Simulation summary

Task: estimate the PBE result for BaPbTi₂O₆ (#99).
Answer: mixing enthalpy with respect to P4mm PbTiO₃ and P4mm BaTiO₃ 2.161 meV atom⁻¹